With PET-OMat-S (machine-learned potential), we obtain for Ta₃Nb₂C₅ [C2/m] (-2.4% (001) biaxial strain) a strain energy of 26.12 meV/atom and an average in-plane stress (σ_xx + σ_yy)/2 (tensile > 0) of -15.94 GPa.
With PBE+D3, we obtain for CsLaS₂ [R-3m] (strained +1.5% in shear between [0001] and [1-100]) a strain energy of 0.436 meV/atom and a shear stress τ of 0.286 GPa.
Calculations on LaAlO₃ [I4/mcm] (+3% (001) biaxial strain) with PBE yield a strain energy of 18.17 meV/atom and an average in-plane stress (σ_xx + σ_yy)/2 (tensile > 0) of 8.451 GPa.
Calculations on Ba₂ScTaO₆ [P4/mmm] (-3.6% (001) biaxial strain, out-of-plane dimension fixed) with PET-OMat-S (machine-learned potential) yield a strain energy of 49.37 meV/atom and an average in-plane stress (σ_xx + σ_yy)/2 (tensile > 0) of -16.85 GPa.
With PBEsol, we obtain for spinel CdIn₂O₄ [Fd-3m] (-0.75% (001) biaxial strain) a strain energy of 0.867 meV/atom and an average in-plane stress (σ_xx + σ_yy)/2 (tensile > 0) of -1.045 GPa.
With LDA, we obtain for Ga4P3As [Amm2] (+1.5% uniaxial strain along [100]) a strain energy of 1.808 meV/atom and a longitudinal stress in uniaxial tension (+) or compression (−) of 1.996 GPa.
With PET-OMAD-S (machine-learned potential), we obtain for C54 TiSi2 [Fddd] (-1.2% uniaxial strain along [100]) a strain energy of 1.857 meV/atom and a longitudinal stress in uniaxial tension (+) or compression (−) of -3.639 GPa.
With PBE, we obtain for Ga5AlN4P2 [Cm] (-1% biaxial strain in the (001) plane) a strain energy of 2.168 meV/atom and an average in-plane stress (σ_xx + σ_yy)/2 (tensile > 0) of -2.408 GPa.
Calculations on Hf₂Ag [I4/mmm] (+3% (001) biaxial strain) with CHGNet 0.3.0 (machine-learned potential) (remark: doubtful: it relaxed to a cell whose proportions differ from the given one's by over 8%) yield a strain energy of 5.699 meV/atom and an average in-plane stress (σ_xx + σ_yy)/2 (tensile > 0) of 0.988 GPa.
With PBE, we obtain for monoclinic ZrO₂ (under uniaxial strain of -1% in the [010] direction) (remark: doubtful: it includes the strain energy of another functional's geometry) a strain energy of 1.547 meV/atom.
With PET-OMat-S (machine-learned potential), we obtain for a 2D sheet of HfSnS₂Se₂ (both in-plane lattice constants changed by +1.5%) a strain energy of 4.033 meV/atom and an average in-plane stress (tensile positive) of 1.008 N/m.
Calculations on Li₈GeO₆ [P6₃cm] (under uniaxial strain of +1.5% in the [1-100] direction) with rigid-ion Morse (force field) yield a strain energy of 0.667 meV/atom and a longitudinal stress in uniaxial tension (+) or compression (−) of 1.438 GPa.
With PET-MAD-S 1.6 (machine-learned potential), we obtain for PX-phase PbTiO₃ (under uniaxial strain of -1% in the [001] direction) a strain energy of 0.689 meV/atom and a longitudinal stress in uniaxial tension (+) or compression (−) of -1.531 GPa.
Calculations on Fe₃CoPdNi [Cm] (under uniaxial strain of +1.2% in the [001] direction) with SevenNet-l3i5 (machine-learned potential) yield a strain energy of 0.432 meV/atom and a longitudinal stress in uniaxial tension (+) or compression (−) of 0.903 GPa.
Calculations on MgZnO₂ [R-3m] (ε = +3% along [11-20], all other strain components zero) with PBEsol+D3 yield a strain energy of 7.827 meV/atom and a longitudinal stress in uniaxial tension (+) or compression (−) of 8.571 GPa.
With LDA, we obtain for ZrHf₂TiS₈ [C222] (under uniaxial strain of +2% in the [001] direction) a strain energy of 2.448 meV/atom and a longitudinal stress in uniaxial tension (+) or compression (−) of 1.918 GPa.